Calculated properties

At the r²SCAN level, a (110)-oriented slab of ZnAu2Mn (ca. 9 Å thick, outermost gold exchanged for platinum) shows a total magnetic moment per atom of 1.14 μ_B/atom.
At the TASK level, the (001) surface of Ga2Sc5N7 (C2/m, no. 12) (slab thickness = 13.7 Å) shows an ionisation energy of 3.27 eV.
At the r2SCAN+rVV10 level, the (11-20) surface of Zn2Hg2CdSe5 (R3m, no. 160) (slab thickness = 8.4 Å) shows an electron affinity χ of 4.40 eV.
According to PBEsol, the (100) surface of CaAu2GaAl (I-4m2) (8.3 Å film) has a γ_surf of 1.07 J/m².
At the r²SCAN level, CoRuBaO5 (C2/c, no. 15) (remark: doubtful) shows a maximum spin magnetic moment on a single atom of 2.663 Bohr magnetons, a N(E) within ~0.4 eV of EF of 0.617 states/eV per atom and a near-EF spin polarization of -1.61 %.
According to mTASK, Er substituting for In (site 2 of 2) in In2Al3N5 (R3m) (1 in 6) has a net magnetic moment of the simulation cell (spin only) of 3 Bohr magnetons and a maximum spin magnetic moment on a single atom of 2.839 Bohr magnetons.
At the GW (G0W0@r2SCAN) level, the neutral V_O defect (site 1 of 3) in BiTeO3I (P21/c, no. 14) (24-atom supercell) shows a calculated largest spacing between adjacent energy levels near the Fermi level of 2.907 eV and a calculated occupied-unoccupied gap of 2.907 eV.
According to r²SCAN, a (110) film of Ru4CuAl5 (about 9 Å thick ({310} on the underlying cubic axes), with Pt for the outermost Ru) has a workfunction of 4.47 eV.